Computed values

MACE-MPA-0 (machine-learned potential) run on CaZnOTe in P63mc finished: mean atomic volume = 21.9 Å³/atom